Simulation summary

[PET-OMAD-S (machine-learned potential)] HfTiZr2O8 (P-42m), -2% uniaxial strain along [001]: E_strain = 4.131 meV/atom, applied uniaxial stress (σ > 0 for tension) = -6.319 GPa
[PBE+D3] GeSSe (P3m1), biaxial ε_∥ = -0.8%, (0001) plane: E_strain = 1.191 meV/atom, average of the two in-plane principal stresses (tension taken as positive) = -0.990 GPa
[PET-OMAD-S (machine-learned potential)] tetragonal thallium indium telluride, applied [100]–[001] shear of +1.5%: E_strain = 0.299 meV/atom, σ_shear = 0.201 GPa
[SevenNet-l3i5 (machine-learned potential)] CCr2N (P-6m2), -4.5% strain along [0001], no Poisson relaxation: E_strain = 38.37 meV/atom, applied uniaxial stress (σ > 0 for tension) = -29.78 GPa
[revPBE] ordered Na0.5Li0.5Ta0.5Nb0.5O3 (R3), +3% biaxial strain in (11-20), no Poisson relaxation: E_strain = 12.94 meV/atom, average of the two in-plane principal stresses (tension taken as positive) = 5.128 GPa
[rSCAN] ordered HgSe0.5S0.5 (P-4m2), biaxial ε_∥ = -1.2%, (100) plane: E_strain = 1.930 meV/atom, average of the two in-plane principal stresses (tension taken as positive) = -0.892 GPa
[Stillinger-Weber (force field)] ordered Cd0.5Hg0.5Te (P3m1), applied [11-20]–[1-100] shear of +5.4%: E_strain = 5.321 meV/atom, σ_shear = 0.940 GPa
[PET-MAD-S 1.6 (machine-learned potential)] AgCu2Ni (P2_1/m), biaxial ε_∥ = -1%, (010) plane: E_strain = 2.247 meV/atom, average of the two in-plane principal stresses (tension taken as positive) = -2.872 GPa
[CHGNet 0.3.0 (machine-learned potential)] BiSb5Se3Te6, nanosheet, uniaxial strain of -1.5% parallel to the shortest primitive vector: E_strain = 0.261 meV/atom, uniaxial membrane stress (negative in compression) = -0.149 N/m
[MACE-MPA-0 (machine-learned potential)] Cu2O4SnZn (P-3m1), biaxial ε_∥ = -1.6%, (0001) plane: E_strain = 3.502 meV/atom, average of the two in-plane principal stresses (tension taken as positive) = -2.569 GPa
[rev-vdW-DF2] Ge2S5SbSc (P3m1), +2% biaxial strain in (0001), no Poisson relaxation: E_strain = 6.650 meV/atom, average of the two in-plane principal stresses (tension taken as positive) = 2.532 GPa
[PET-OMat-S (machine-learned potential)] Te3Ti2 (P-31c), uniaxial [0001] strain of +0.8%: E_strain = 0.214 meV/atom, applied uniaxial stress (σ > 0 for tension) = 0.354 GPa
[SevenNet-0+D3(BJ) (machine-learned potential)] ordered BaZr0.5Ti0.5O3 (Pmm2), biaxial ε_∥ = -3%, (001) plane: E_strain = 24.63 meV/atom, average of the two in-plane principal stresses (tension taken as positive) = -8.806 GPa
[PBE+D4] Bi3Li2NaS6 (C2/m), biaxial ε_∥ = +3%, (010) plane: E_strain = 10.54 meV/atom, average of the two in-plane principal stresses (tension taken as positive) = 2.427 GPa
[PBE] magnesium silicon nitride (P3m1), biaxial ε_∥ = +1%, (0001) plane: E_strain = 2.384 meV/atom, average of the two in-plane principal stresses (tension taken as positive) = 3.454 GPa
[SevenNet-0 (machine-learned potential)] SbTeTh (P4/nmm), biaxial ε_∥ = +1%, (100) plane: E_strain = 1.142 meV/atom, average of the two in-plane principal stresses (tension taken as positive) = 0.617 GPa